First-principles data

compound; symmetry; case; theory; remark; result
aluminium antimonide; Cm, no. 8; (1 1 -2) surface; r²SCAN+rVV10; -; surface energy 0.64 J/m2
AgCu3P8; P1, no. 1; temperature: 600, bands: hse06, carriers: holes, doping: 19; phonons at Γ and the response to a field (r²SCAN); -; "zero-frequency dielectric constant ε(0) given to AMSET 14.7; effective POP energy 13 meV"
DyYbMg6; P4/mmm; -; r2SCAN meta-GGA; -; "G-modulus 27 GPa; E-modulus 66 GPa"
Ag3Sc; I4/mmm, no. 139; (0 0 1) surface; r2SCAN meta-GGA; -; surface energy 1.33 J/m2
CdCaSi2As4; I-4, no. 82; -; r²SCAN+rVV10; -; magnetic moment 0.00 Bohr magnetons per atom
carbon diselenide; Cmce, no. 64; -; HSE06 hybrid DFT; -; theoretical smallest valence-to-conduction band separation at the same k-point 2.66 eV
Sn2InBr5; I4/mcm, no. 140; (0 0 1) surface; r²SCAN+rVV10; -; valence band maximum below the vacuum level 6.12 eV
In3KSe3; Pnnm, no. 58; -; r²SCAN+rVV10; -; average volume per atom 28.0 Å3/atom
Ni4FeGd; P6/mmm, no. 191; -; r2SCAN meta-GGA; -; "maximum magnetic moment on an individual atom 7.17 μ_B; magnetic polarization J 0.40 T; abs((N_↑ − N_↓)/(N_↑ + N_↓)) at EF 56 %; energy of the lowest non-ferromagnetic order relative to the ferromagnetic state -47 meV per magnetic atom"
VCa2O3; P-3m1, no. 164; -; r²SCAN+U; -; incompressibility 137 GPa
ZnMgSb4; P21/c, no. 14; (1 0 0) surface; r²SCAN+rVV10; -; valence band maximum below the vacuum level 4.53 eV
rhombohedral samarium oxide fluoride; -; -; r²SCAN, quasi-harmonic to first order; -; c-axis CTE at 300 K (r2SCAN) 14.1 ×10⁻⁶ K⁻¹
AlZr3N; Cmcm, no. 63; -; r2SCAN meta-GGA; -; formation energy -1.09 eV atom⁻¹
CoUC2; P4/nmm, no. 129; -; r²SCAN, harmonic; -; "lowest Γ-point optical phonon frequency (r2SCAN, negative if imaginary) 107 cm^-1; frequency of the top phonon branch at Γ at the r2SCAN level, ignoring LO-TO splitting 980 cm^-1; lowest cell-doubling phonon frequency (r2SCAN, negative if imaginary) 69 cm^-1; softest unstable phonon frequency calculated with the r2SCAN functional (negative, or 0 if there is none) 0 cm^-1; upper limit of the r2SCAN phonon spectrum 980 cm^-1; average phonon frequency (r2SCAN) 351 cm^-1"
Ni2CrWO8; P2; -; r2SCAN meta-GGA; -; "D_calc 6.69 g/cc; energy above the convex hull of competing phases 84 meV atom⁻¹; cohesive energy 5.36 eV atom⁻¹"
Bi(OH)Te·2H2O; Cm, no. 8; -; optB86b-vdW; -; "D_calc 4.50 g/cc; energy above the convex hull of competing phases 51 meV atom⁻¹"
LuIr3Si7; R-3c; -; r2SCAN meta-GGA; -; "D_calc 9.54 g/cc; energy above the convex hull of competing phases -48 meV atom⁻¹; cohesive energy 6.05 eV atom⁻¹; density of states at the Fermi energy 0.02 per eV per atom"
Heusler SnHfRu2; Fm-3m, no. 225; -; r²SCAN+rVV10; -; "G-modulus 126 GPa; E-modulus 319 GPa"
Fe4Ba4O11; I4/mmm, no. 139; -; r2SCAN meta-GGA; -; formation energy -2.28 eV atom⁻¹
V4Ga2O13; C2/m, no. 12; -; r²SCAN+U; without LO-TO splitting; maximum zone-center phonon frequency (no LO-TO splitting) 1050 cm^-1
Ti4Cu3Li2Na3O12; C2/m, no. 12; -; r²SCAN+U; -; theoretical smallest valence-to-conduction band separation at the same k-point 2.27 eV
IrSi4As2; Cm, no. 8; -; r2SCAN meta-GGA; -; "G-modulus 43 GPa; E-modulus 116 GPa"
CdSb-type zinc monoarsenide; -; (1 0 0) surface; r²SCAN+rVV10; -; surface energy 0.74 J/m2
RbAgCdTe2; I-4m2; (001) surface; r²SCAN+rVV10; -; valence band maximum below the vacuum level 2.67 eV
CoMnSi; P63/mmc, no. 194; no spin; r2SCAN meta-GGA; -; formation energy -0.01 eV atom⁻¹
luzonite-type Ga3InP4; -; -; HSE06 hybrid DFT; -; theoretical band-gap energy 2.05 eV
Sc2Se3; R-3c; (0001) surface; r2SCAN meta-GGA; -; valence band maximum below the vacuum level 6.81 eV
Ti3WO8; P2/m; -; r²SCAN+U; -; magnetic moment 0.00 Bohr magnetons per atom
PbTb5Te5; C2/m; (001) surface; r²SCAN+rVV10; -; vacuum work function 4.10 eV
ScMgS2; R-3m, no. 166; -; r2SCAN meta-GGA; -; "G-modulus 59 GPa; E-modulus 146 GPa"
MoTaCN; Pmm2, no. 25; -; r2SCAN meta-GGA; -; "D_calc 11.89 g/cc; energy above the convex hull of competing phases 28 meV atom⁻¹; cohesive energy 7.23 eV atom⁻¹; density of states at the Fermi energy 0.14 per eV per atom"
Ba4YN3; R-3m; -; r2SCAN meta-GGA; -; average volume per atom 28.4 Å3/atom